DFT results

Compound & Case & Theory & Remark & Result \\
\hline
H_i in a-Ga-Zn-O (Ga:Zn = 2:1) & site average & HISS + transition-state theory with r²SCAN prefactors & a learned potential made the glass; not checked against measurements & log10 of the proton hop rate (s⁻¹) to another O, lowest-barrier hop, charge state +1, 100 °C 3.5; log10 of the proton hop rate (s⁻¹) to another O, lowest-barrier hop, charge state +1, 250 °C 6.2; log10 of the proton hop rate (s⁻¹) to another O, lowest-barrier hop, charge state +1, 400 °C 7.7 \\
C_O in an amorphous-Al$_2$O$_3$ stack with TiN(001) electrodes on both sides & mixed Al/Ti site (3 Al, 1 Ti), 2.1 Å from the electrode's outermost plane at interface 1, 8.6×10¹³ cm⁻² & LAK & one site in one model & number of electrons transferred from the defect to the electrode (Bader) -0.86; Bader partial charge of C -2.55 e \\
Σ7(321)[$\bar{1}$11] symmetric tilt GB of CsCl-type RuAl with Ru replacing Al & solute coverage 3.0 atoms/nm² & PBEsol + Landauer transport & the same calculation in r2SCAN missed its lab check on pure metals' clean boundaries; may not be converged & added area-specific resistance vs. the undoped boundary 0.21 fΩ m²; resistance-area product 1.28 fΩ m²; average reflection probability R 63.7 %; Landauer conductance per unit cross-sectional area 0.4966 ×10¹⁵ S/m² \\
wurtzite GaN with 12.5% Zn and 12.5% Zr on the cation sublattice & 0 GPa, Ga$_{36}$Zn$_6$Zr$_6$N$_{48}$ quasirandom supercell, single configuration, one polar domain & LDA & the same calculation in r2SCAN+rVV10 missed its lab check & 33 component of the piezoelectric strain tensor d 10.4 pm/V; 31 component of the piezoelectric strain tensor d -4.2 pm/V; 15 component of the piezoelectric strain tensor d -3.8 pm/V; d$_{33,f}$ with in-plane substrate clamping, along c 6.74 pm/V \\
a single Rh adatom at a B step (with a triangular microfacet), with Sb in every second site of its edge, of Rh(111) & - & RPBE & the adatom is metastable, as it's lower once it enters or rearranges the surface; the added element's arrangement is assumed & total-energy difference, adatom at the base of the step minus adatom on the terrace -0.662 eV \\
α-cristobalite SiO$_2$(101) surface with 4.9 single silanol groups per nm² & band of the O-H stretch of OH bonded to Si (one mode per cell) at the reacting site after the step O-HfCl3* + N2H4 → O-HfCl2(NHNH2)* + HCl (earlier: HfCl4 binds at O-H and loses Cl as HCl), lateral cell size 1.6 nm² & PBEsol & such values missed their lab check in r2SCAN+rVV10; the product may have lower forms & harm. freq. 3636 1/cm \\
gas-phase dissociative electron attachment e⁻ + BMe3(NH3) → BMe2(NH3)⁻ (as loosely held pieces) + CH3 & - & ωB97M-V//ωB97X-D3(BJ) & not checked against measurements & thermochemical threshold at 0 K 4.62 eV \\
(B, F) co-doped anatase TiO$_2$ (1 B_Ti + 1 F_O in 8 f.u.) & lowest-energy configuration found, zero stress, space group P1, axes of the ideal anatase cell with a ≤ b & r²SCAN+rVV10 & this method missed its lab check; the cell is polar, so this may be a frozen ferroelectric's response & soft TO mode frequency for E ∥ a 91 1/cm; polar soft-mode frequency ω$_{SM}$ along b 235 1/cm; soft phonon frequency for polarization along c 280 1/cm; relative weight of the soft mode in the phonon part of the permittivity (E ∥ a) 0.11; proportion of the ionic dielectric response along b arising from the soft phonon 0.13; proportion of the ionic dielectric response along c arising from the soft phonon 0.16 \\